First-principles data

(0001) face of ruthenium with atomic oxygen adsorbed in one of every four hcp hollows (2×2 periodicity), reaction H2 → H* + H* (with one H going to the surface's O), in-plane cell area 1.01 nm² / rev-vdW-DF2//r2SCAN+rVV10 (remark: not checked against measurements) / reaction energy from the separated reactants to the adsorbed products, with the surface annealed: -0.34 eV
InGaZnO4 in the amorphous phase, O atom (bonded to 2 Ga and 1 Zn; to 2 Ga and 2 Zn without the defect; 2.74 Å from the defect) at an O vacancy holding two H (charge 0; as two H on metals; the missing O was bonded to 1 In and 2 Ga; nearest metals Ga at 2.0 Å, Ga at 2.0 Å, In at 2.4 Å, Zn at 2.9 Å and Zn at 3.0 Å) / LAK on r2SCAN geometries (remark: such values missed their lab check; a learned potential made the glass) / ¹⁷O quadrupolar coupling constant C_Q: 3.38 MHz
F interstitial in amorphous In-Ga-Zn-O (In:Ga:Zn = 3:1:2), fluorine incorporated as fluoride, bridging gallium (1.99 Å) and indium (2.28 Å), defect charge -1 / DFT-r2SCAN (remark: a learned potential made the glass) / largest harmonic vibrational wavenumber with only the defect atoms free to move: 365 cm⁻¹ / q_Bader of that F: -0.80 e
alpha-quartz silicon dioxide in P3_221, Mg(Si) center, total magnetization (μB): 1 for q = +1, 0 for q = 0 / DD-r2SCAN (remark: it has rearranged away from the named sites; the same atoms are lower as another defect) / generalized coordinate change ΔQ, charge states +1/0: 3.46 amu^½ Å / maximum ionic displacement between the +1 and 0 charge states: 0.41 Å
CHNH adsorbed on Al/Ir-terminated IrAl(110) / optB88-vdW//rev-vdW-DF2 (remark: the same calculation in rev-vdW-DF2 missed its lab check) / ΔE_form with CH4, NH3 and H2 gases as the energy reference: 1.10 eV
two-atom system of uncharged N and Nb in free space, for the lowest-energy unrestricted determinant found / scalar-relativistic MP2 (remark: unlike r2SCAN's) / 2M_S at R = 0.9 Å: 2 / 2M_S at R = 1 Å: 2
gas-phase reaction Si(OiPr)4 + H2S → Si(OiPr)3(SH) + iPrOH / transition-state theory on r2SCAN-D4//PBE0-D3(BJ) (remark: not checked against measurements; the barrier from the reactants' complex may be much higher) / log10(k′/s⁻¹), with k′ the pseudo-first-order rate constant at 100 Pa co-reactant and 200 °C: -11.3 / log10(k′/s⁻¹), with k′ the pseudo-first-order rate constant at 100 Pa co-reactant and 300 °C: -9.0 / log10(k′/s⁻¹), with k′ the pseudo-first-order rate constant at 100 Pa co-reactant and 400 °C: -7.4
gaseous TaF4(OiPr), name: tetrafluoro(isopropoxo)tantalum / ωB97M-V without VV10//ωB97X-D3(BJ) (remark: not checked against measurements) / orientationally averaged static electronic polarizability: 12.2 Å^3
amorphous In-Ga-Zn-O (In:Ga:Zn = 1:3:2), In atom (bonded to 5 O; 2.49 Å from the defect) at interstitial H (charge +1; as a hydroxyl; nearest metals Zn at 2.5 Å, In at 2.5 Å, Ga at 2.5 Å, Zn at 2.6 Å and In at 2.7 Å) / DFT-r2SCAN (remark: such values missed their lab check, which had only other elements; a learned potential made the glass) / ¹¹⁵In quadrupolar coupling constant C_Q: 214 MHz / asymmetry ηQ of the quadrupole coupling tensor: 0.88
3C-silicon carbide, Ba(C) center, +4 charge state, excluding phonon scattering by free carriers / PBEsol (partly with r2SCAN force constants) + T-matrix and Boltzmann transport (remark: the same calculation in r2SCAN missed its lab check on dopants that give free carriers; the defect's scattering is probably a little low; rough, as it's largely extrapolated to long waves; from a small supercell, whose images affect the defect strongly) / phonon heat conductivity for 1 × 10²¹ defects per cubic centimeter at room temperature: 32.9 W m-1 K-1
gas-phase dissociative electron attachment e⁻ + Nb(OEt)4 → Nb(OEt)3 + OEt⁻ / PBE0-D3(BJ)//ωB97X-D3(BJ) (remark: not checked against measurements) / thermodynamic energy threshold E_thr at 0 K: 2.38 eV
clean NiSi(010) (Pnma setting, b the shortest axis), In atom (bonded to 2 C, and to 2 Ni of the surface) of intact adsorbed InMe3, 0.89 nm⁻² coverage / r2SCAN ΔSCF on r2SCAN+rVV10 geometries (remark: not checked against measurements; the thin slab distorts; the surface is metastable, as it has a lower form; partly dissociated, with a bond stretched by over 18%; at best metastable, as a reacted form is lower) / core-level In 3d5/2 binding-energy shift (relative to In bonded to 3 C in gaseous InMe3, after adding the adsorbate-free surface's work function): -1.97 eV / initial-state part of the In 3d5/2 shift (relative to In bonded to 3 C in gaseous InMe3, after adding the adsorbate-free surface's work function): 0.64 eV / final-state (screening) part of the In 3d5/2 shift (relative to In bonded to 3 C in gaseous InMe3, after adding the adsorbate-free surface's work function): -2.61 eV
surface reaction SiF3N(CH3)2* → SiF2N(CH3)2* + F* on the Ni-terminated δ-Ni2Si(100) surface (axes b < a < c) / RPBE//rev-vdW-DF2 / forward activation barrier from the adsorbed reactant: 1.19 eV / apparent activation energy relative to the gas-phase reactant: 1.17 eV
amorphous In-Ga-Zn-O (In:Ga:Zn = 1:1:4), O atom (of a hydroxyl; neighbours Zn at 2.05 Å (which has 4 O), Zn at 2.05 Å (4 O), Zn at 2.15 Å (4 O); H at 0.987 Å; 0.99 Å from the defect) at interstitial H (charge +1; as a hydroxyl; nearest metals Zn at 2.5 Å, Zn at 2.5 Å, Zn at 2.6 Å, Zn at 2.7 Å and Ga at 3.2 Å) / DFT-r2SCAN (remark: such values missed their lab check; a learned potential made the glass) / ¹⁷O quadrupolar coupling constant C_Q: -4.81 MHz / asymmetry ηQ of the quadrupole coupling tensor: 0.33
aluminum nitride in P6_3mc, ordered alloy formed by replacing 1 out of every 4 Al atoms with Y, hexagonal wurtzite, P3m1-symmetric Al3YN4 cell with no net charge, containing pure Y (0001) atomic layers, stretched along [0001], free of lateral and shear stress / HSE06 on r2SCAN geometries (remark: not checked against measurements; earlier instabilities weren't tested) / theoretical tensile strength (estimated at the strain of the r2SCAN stress peak): 32.0 GPa
titanium in P6_3/mmc, Ag(Ti) center / PBEsol on r2SCAN geometries (remark: not checked against measurements) / E_sol(Ag) vs. bulk Ag: 0.18 eV
gaseous Cu(iPr-amd), iPr-amd: N,N'-diisopropylacetamidinato / PBE0-D3(BJ) / shortest Cu-N bond in the coordination sphere of the central atom: 1.995 Å / maximum centre–ligand Cu–N bond distance: 2.003 Å / IAO charge on the central Cu: 0.60 e / Bader charge of the central Cu atom: 0.56 e
reaction Al(CH3)3* → Al(CH3)2* + CH3* on Al/Ni-terminated NiAl(110) precovered with 3.2 CH2CHCH2 per nm², slab cell with a surface area of 0.94 nm² / rev-vdW-DF2 (remark: the saddle has no imaginary mode on a rigid slab) / d(Al–C) at the transition state for the bond being cleaved: 2.87 Å / Q_ads^TS (Bader, net): 0.21 e / ZPE correction to the forward barrier: 0.03 eV
amorphous In2O3, In atom (bonded to 6 O; 2.62 Å from the defect) at interstitial H (charge +1; as a hydroxyl; nearest metals In at 2.6 Å, In at 2.6 Å, In at 2.8 Å, In at 2.8 Å and In at 3.5 Å) / DFT-r2SCAN (remark: such values missed their lab check, which had only other elements; a learned potential made the glass; the sign means little, as η is near 1) / ¹¹⁵In quadrupolar coupling constant C_Q: 129 MHz / asymmetry ηQ of the quadrupole coupling tensor: 0.95
a-Si3N4 slab terminated by NH2 (4.3 nm⁻²) and NH (4.3 nm⁻²), reaction N-H* + Ta(NtBu)(NMe2)3 → N-Ta(NHtBu)(NMe2)3* (Ta(NtBu)(NMe2)3 = (tert-butylimido)tris(dimethylamido)tantalum), supercell area 1.16 nm², p_gas = 10 Pa / transition-state theory on r2SCAN+rVV10 (remark: this method missed its lab check on sticking probabilities; crowded by its periodic images; its edge-sharing tetrahedra may be unusually reactive; one patch of a glass that a learned potential made; the product can fall back, so it assumes a further step that takes 1 s; the slab has a lower form; with estimated vibrations) / base-10 logarithm of the per-site net rate in s⁻¹ at 150 °C, assuming no competing reactions: -0.5 / base-10 logarithm of the per-site net rate in s⁻¹ at 250 °C, assuming no competing reactions: -3.7 / base-10 logarithm of the per-site net rate in s⁻¹ at 350 °C, assuming no competing reactions: -5.9 / base-10 logarithm of the per-site net rate in s⁻¹ at 450 °C, assuming no competing reactions: -7.5
gaseous Cu(OEt), name: ethoxocopper / ωB97M-V//ωB97X-D3(BJ) (remark: not checked against measurements) / vertical ionization potential: 8.34 eV / AIE: 8.13 eV / electron affinity (vertical): 0.89 eV / EA (adiabatic): 1.00 eV / vertical photodetachment energy of the anion: 1.10 eV
cleavage of hydrogen from surface-bound COH, with CO and H both staying adsorbed, on NiSi2(111) terminated by silicon / r2SCAN+rVV10//rev-vdW-DF2 (remark: not checked against measurements) / ΔE of reaction with adsorbates at infinite separation: -0.86 eV
boron nitride in F-43m, H(i)–H(i) complex, lowest-energy configuration for each charge state / DFT-HSE06 (remark: the pair may not be bound; not checked against measurements) / P_min (q = +2, EF at VBM), lowest principal value of the elastic dipole tensor Pij (P > 0 for expansion): 11.4 eV / P2 (principal elastic dipole components ordered P1 ≤ P2 ≤ P3, positive = expansive), q = +2, EF = E_VBM: 21.2 eV / most positive principal value of the elastic dipole tensor for charge state +2, Fermi level pinned at the VBM (positive for an expansive defect): 28.4 eV
nitrided SiO2 film on the Si(001) substrate, Si atom (bonded to 1 O at 1.68 Å and 3 Si at 2.32 to 2.36 Å; 1.2 Å into the Si from the interface) in a stack / PBEsol ΔSCF on HSE06 geometries (remark: atoms' shifts narrowly missed their lab check; one small model of the interface; the frozen core made Si's shifts 12% too large in test molecules) / Si 2p core-level shift with respect to the mean binding energy in the silicon interior: 0.70 eV / Si 2p XPS shift (initial-state part, referenced to the average peak position inside the Si): 0.29 eV / screening contribution to the Si 2p binding energy shift relative to the average in the interior of the Si layer: 0.41 eV